DFT results

HSE06 hybrid DFT predicts that the N–H complex (N_O–H_i) in ferroelectric orthorhombic HfO2 (charge -1, spin 1/2, on the O site with 3 Hf at a mean 2.10 Å, about C1 symmetry, nucleus: O with 3 Hf at 2.02 to 2.18 Å, 3.59 Å from the atom with the most spin) (remark: this charge is never the stable one; the electron may be partly the host's own) has a principal ¹⁷O hyperfine value (smallest in size) of -18.4 MHz, a principal ¹⁷O hyperfine value (middle in size) of -18.5 MHz, a principal ¹⁷O hyperfine value (largest in size) of -32.4 MHz and a core-polarization part of the isotropic ¹⁷O hyperfine coupling of 3.12 MHz.
HSE06 hybrid DFT gives Au substituting for Ga (Au_Ga) in beta-Ga2O3 (charge +1, spin 1/2, on the Ga site with 6 O at a mean 2.00 Å, about C1 symmetry, nucleus: O with 3 Ga at 1.87 to 2.05 Å and 1 Au at 2.25 Å, 2.25 Å from the atom with the most spin) a principal ¹⁷O hyperfine value (smallest in size) of -43.6 MHz, a principal ¹⁷O hyperfine value (middle in size) of -43.8 MHz, a principal ¹⁷O hyperfine value (largest in size) of -141 MHz and a core-polarization part of the isotropic ¹⁷O hyperfine coupling of 27.4 MHz.
HSE06 hybrid DFT predicts that Ga on Al's site next to interstitial Cu in alpha-Al2O3 (space group R-3c) (charge 0, spin 1/2, about C3 symmetry, nucleus: O with 3 Al at 1.84 to 2.04 Å and 1 Ga at 1.92 Å, 1.92 Å from the atom with the most spin, mean of 3 alike) (remark: this charge is never the stable one) has a principal ¹⁷O hyperfine value (smallest in size) of -33.5 MHz, a principal ¹⁷O hyperfine value (middle in size) of -33.7 MHz, a principal ¹⁷O hyperfine value (largest in size) of -50.9 MHz and a core-polarization part of the isotropic ¹⁷O hyperfine coupling of 3.93 MHz.
HSE06 hybrid DFT predicts that the Ta–vacancy complex (Ta_Zr–V_O) in monoclinic ZrO2 (space group P2_1/c, #14) (charge 0, spin 1/2, on the O site with 4 Zr at a mean 2.21 Å, about C1 symmetry, nucleus: O with 3 Zr at 2.16 to 2.27 Å and 1 Ta at 2.22 Å, 2.22 Å from the atom with the most spin) has a principal ¹⁷O hyperfine value (smallest in size) of 3.11 MHz, a principal ¹⁷O hyperfine value (middle in size) of 4.15 MHz, a principal ¹⁷O hyperfine value (largest in size) of -4.86 MHz and a core-polarization part of the isotropic ¹⁷O hyperfine coupling of 0.79 MHz.
HSE06 hybrid DFT predicts that Y on Hf's site next to a vacancy of O in HfZrO4 (space group Pc) (polar orthorhombic phase, Hf and Zr in alternate (001) planes, charge 0, spin 1/2, on the O site with 2 Hf and 1 Zr at a mean 2.11 Å, about C1 symmetry, nucleus: O with 1 Hf at 2.00 Å, 1 Zr at 2.12 Å and 1 Y at 2.24 Å, 3.17 Å from the atom with the most spin) has a principal ¹⁷O hyperfine value (smallest in size) of -6.03 MHz, a principal ¹⁷O hyperfine value (middle in size) of -6.22 MHz, a principal ¹⁷O hyperfine value (largest in size) of -12.1 MHz and a core-polarization part of the isotropic ¹⁷O hyperfine coupling of 1.35 MHz.